| Crystal | Case | Theory | Remark | ECN of Tb | Mean bond length around Tb [Å] | ECN of Hf | Mean bond length around Hf [Å] | ECN of O | Mean bond length around O [Å] |
|---|---|---|---|---|---|---|---|---|---|
| Pca2₁ HfO$_2$ with 18.8% Tb on cation sites, compensated by vacancies on 4.69% of O sites | fully relaxed Hf$_{26}$Tb$_6$O$_{61}$ supercell, one special quasi-random structure | r²SCAN+rVV10 | the polar phase is strongly distorted | 7.0 | 2.325 | 6.5 | 2.123 | 3.4 | 2.147 |